Crystal & Space group & Functional & Result \\
\hline
Sr$_2$MgGa$_3$Ge$_4$ (strontium magnesium gallium germanide) & P$\bar{4}$m2 & r2SCAN meta-GGA & 11 component of the elastic stiffness tensor in Voigt notation 78.1 GPa; 12 component of the elastic stiffness tensor in Voigt notation 59.4 GPa; 13 component of the elastic stiffness tensor in Voigt notation 35.0 GPa; 33 component of the elastic stiffness tensor in Voigt notation 89.4 GPa; 44 component of the elastic stiffness tensor in Voigt notation 35.3 GPa; 66 component of the elastic stiffness tensor in Voigt notation 15.0 GPa \\
Zr-Fe-Cu compound ZrFe$_4$Cu & F$\bar{4}$3m & r2SCAN meta-GGA & imaginary part of the interband dielectric function at 0.5 eV 79; imaginary part of the interband dielectric function at 0.75 eV 70; imaginary part of the interband dielectric function at 1 eV 57; imaginary part of the interband dielectric function at 1.25 eV 42; imaginary part of the interband dielectric function at 1.5 eV 31; imaginary part of the interband dielectric function at 2 eV 23 \\
Zr-Cu-Zn compound ZrCu$_2$Zn$_3$ & P6/mmm & r2SCAN meta-GGA & reflectance at 450 nm 45 %; reflectance at 550 nm 50 %; reflectance at 633 nm 60 %; reflectance at 650 nm 61 % \\
Ca-Bi compound Ca$_3$Bi$_2$ & P$\bar{3}$m1 & r2SCAN with spin–orbit coupling & spin splitting ΔE$_{VB}$ 0.00 meV; valence-band spin-splitting coefficient α 0.00 eV Å; CB spin splitting 0.00 meV; conduction-band spin-splitting constant α 0.00 eV Å \\